crystal & case & theory & remark & initial-state O 1s binding-energy shift (relative to its element's mean in the defect-free film) [eV] & initial-state O 1s binding-energy shift (relative to the same atom without the defect) [eV] \\
\hline
a-InGaZnO$_{4}$ (cooling rate 270 K/ps) & O atom (bonded to 2 Ga and 1 Zn; 2.64 Å from the defect) at an O vacancy with one H 2.1 Å away (charge -1; as H on metal; the missing O was bonded to 1 Ga and 3 Zn; the metals nearest to the vacant site are Ga at 1.7 Å, Zn at 1.8 Å, Zn at 2.0 Å, Zn at 2.6 Å and Zn at 2.7 Å) & DFT-r2SCAN & not checked against measurements; a learned potential made the glass; it may ionize in a larger cell; metals trap two of the electrons, and in HSE06 such forms are almost never as stable as charge +1; includes a lasting rearrangement of the glass; without the cell's charged background, about 0.2 eV higher per unit of positive charge; with the core hole its sign may differ & -0.39 & -0.46 \\